Q: What does BLYP give for Sb substituting for P (site 4 of 4) in In7P4As3 in P1 (1 in 8)?
A: The theoretical gap between filled and empty levels is 0.034 eV.

Task: estimate the DFT-LDA result for In substituting for Zn (site 1 of 4) in Mg3HgZn4Te8 in P3m1 (1 in 12).
Answer: theoretical gap between filled and empty levels 0.000 eV

Task: estimate the r2SCAN meta-GGA result for a neutral missing titanium atom (v_Ti) in cubic TiMnIrGe in #216 (periodic cell with 32 atoms) (remark: doubtful: the moment doesn't fit the electron count, so bands are partly filled on this k-mesh).
Answer: theoretical gap between filled and empty levels 0.000 eV

Q: What does r2SCAN meta-GGA give for a neutral missing germanium atom (v_Ge) (site 2 of 2) in triclinic ScGeSbTe4 in #1 (periodic cell with 28 atoms)?
A: The theoretical gap between filled and empty levels is 0.000 eV.

Task: estimate the HSE06 hybrid DFT result for antimony-site germanium (Ge_Sb) in orthorhombic BaInSb in #62 (1-in-8 replacement).
Answer: theoretical gap between filled and empty levels 0.000 eV

Q: What does HSE06 hybrid DFT give for oxygen-site nitrogen (N_O) (site 1 of 4) in orthorhombic MgZn3O4 in #26 (N doping level: 6.25%)?
A: The theoretical gap between filled and empty levels is 1.822 eV, the net spin moment of the cell is 1 μB and the largest spin moment on one atom is 0.554 μB.

Task: estimate the r2SCAN meta-GGA result for In-site Er (4-fold site) in InTe in I4/mcm, no. 140 (1 in 16).
Answer: theoretical gap between filled and empty levels 0.000 eV

Q: What does HSE06 hybrid DFT give for Sb substituting for Se in Sn4SeTe3 in P2/c (1 in 4)?
A: The theoretical gap between filled and empty levels is 0.000 eV.

Q: What does GAM give for a neutral Ga vacancy (next to 4 Sb) in In5Ga2AsSb6 in Cm (42-atom cell)?
A: The theoretical gap between filled and empty levels is 0.000 eV.

Task: estimate the HSE06 hybrid DFT result for tellurium-site antimony (Sb_Te) (site 3 of 6) in trigonal Mg2BeCd3Te6 in #156 (Sb doping level: 4.17%).
Answer: theoretical gap between filled and empty levels 0.000 eV

Q: What does HSE06 hybrid DFT give for selenium-site chlorine (Cl_Se) (next to 6 Pb) in rhombohedral PbSnSe2 in #166 (1-in-16 replacement)?
A: The theoretical gap between filled and empty levels is 0.000 eV.

Task: estimate the HSE06 hybrid DFT result for Pb substituting for Al in In3AlAsSb3 in Amm2 (1 in 4).
Answer: theoretical gap between filled and empty levels 0.000 eV

Q: What does DFT (PBEsol) give for As substituting for Sn (site 2 of 4) in Sn8GeSi7 in P-4 (1 in 16)?
A: The theoretical gap between filled and empty levels is 0.000 eV.

Q: What does HSE06 hybrid DFT give for palladium-site cobalt (Co_Pd) in monoclinic Rb2PdCl4F2 in #12 (1-in-4 replacement)?
A: The theoretical gap between filled and empty levels is 0.925 eV, the net spin moment of the cell is 3 μB and the largest spin moment on one atom is 2.784 μB.

Task: estimate the rVV10 result for a neutral Zr-on-Pd antisite in Zr2PdS4 in I41/amd (28-atom cell).
Answer: theoretical gap between filled and empty levels 0.000 eV

Task: estimate the r2SCAN50 result for a neutral missing bromine atom (v_Br) in tetragonal Cs2Rb2OBr2 in #139 (periodic cell with 35 atoms).
Answer: theoretical gap between filled and empty levels 2.146 eV, net spin moment of the cell 1 μB and largest spin moment on one atom 0.013 μB

Q: What does rVV10 give for selenium-site vanadium (site 2 of 2) in β-selenium dioxide in #26 (1-in-8 replacement)?
A: The theoretical gap between filled and empty levels is 0.968 eV.

Q: What does DFT (PBEsol) give for selenium-site arsenic (As_Se) (site 1 of 2) in orthorhombic Hg4SSe3 in #25 (1-in-12 replacement)?
A: The theoretical gap between filled and empty levels is 0.000 eV.

Q: What does DFT-LDA give for a neutral copper interstitial defect (Cu_i) in cubic Co4B6O13 in #217 (periodic cell with 46 atoms) (remark: not the ground state)?
A: The theoretical gap between filled and empty levels is 0.000 eV.

Q: What does CAM-B3LYP give for a neutral missing oxygen atom (Va_O) (site 4 of 4) in triclinic MgMnVP2O8F2 in #2 (periodic cell with 30 atoms)?
A: The theoretical gap between filled and empty levels is 2.961 eV, the net spin moment of the cell is 12 μB and the largest spin moment on one atom is 4.268 μB.

Task: estimate the rVV10 result for a neutral selenium-on-tellurium antisite (Se_Te) (site 3 of 6) in trigonal Bi4Sb2Se3Te6 in #156 (periodic cell with 60 atoms).
Answer: theoretical gap between filled and empty levels 0.081 eV

Q: What does DFT (PBEsol) give for MgCdHg3S5 in R3m?
A: The theoretical gap between filled and empty levels is 0.149 eV.

Q: What does DFT-LDA give for Cl substituting for O (next to 1 Nb) in ZrNbO4F in P2221 (1 in 16)?
A: The theoretical gap between filled and empty levels is 0.000 eV.

Q: What does DFT-LDA give for a neutral missing phosphorus atom (v_P) (next to 1 Ga and 3 In) in trigonal In2Ga4P3Sb3 in #156 (periodic cell with 48 atoms)?
A: The theoretical gap between filled and empty levels is 0.000 eV.

Task: estimate the optB88-vdW result for a neutral hydrogen interstitial defect (H_i) in monoclinic Ge7Si7C2 in #8 (periodic cell with 32 atoms) (remark: doubtful: the moment doesn't fit the electron count, so bands are partly filled on this k-mesh).
Answer: theoretical gap between filled and empty levels 0.000 eV

Q: What does HSE06 hybrid DFT give for arsenic-site sulfur (S_As) (site 1 of 3) in monoclinic In5Ga3As3Sb5 in #8 (1-in-6 replacement)?
A: The theoretical gap between filled and empty levels is 0.000 eV.

Q: What does PBEsol+D3 give for trigonal Ga4Al2P3Sb3 in #156?
A: The theoretical gap between filled and empty levels is 0.000 eV.

Task: estimate the AM05 result for fluorine-site oxygen (O_F) in trigonal NaSrGaF6 in #149 (O doping level: 16.7%).
Answer: theoretical gap between filled and empty levels 0.489 eV

Task: estimate the DFT (PBEsol) result for a neutral Ga interstitial in Ga4BNP4 in Cm (30-atom cell).
Answer: theoretical gap between filled and empty levels 0.000 eV

Task: estimate the rVV10 result for bromine-site iodine (I_Br) in tetragonal Cs2SnBr2Cl4 in #139 (1-in-8 replacement).
Answer: theoretical gap between filled and empty levels 1.710 eV

Q: What does HSE06 hybrid DFT give for a neutral sulfur-on-molybdenum antisite (S_Mo) (site 1 of 4) in orthorhombic Mo2STe3 in #25 (periodic cell with 24 atoms) (remark: doubtful: a hybrid seldom loses a moment, so this one has probably kept a false state from its start)?
A: The theoretical gap between filled and empty levels is 0.000 eV, the net spin moment of the cell is 0.000 μB and the largest spin moment on one atom is 0.001 μB.

Q: What does r2SCAN50 give for Al substituting for Bi in SrBi2O6 in P-31m (1 in 6)?
A: The theoretical gap between filled and empty levels is 2.576 eV, the net spin moment of the cell is 2 μB and the largest spin moment on one atom is 0.348 μB.